DD-RSH-CAM run on rhombohedral bismuth telluride, phosphorus incorporated on the bismuth sublattice finished: nearest-neighbour P–Te distance, charge state 0 = 2.57 Å, displacement of P from the lattice site in charge state 0 = 0.29 Å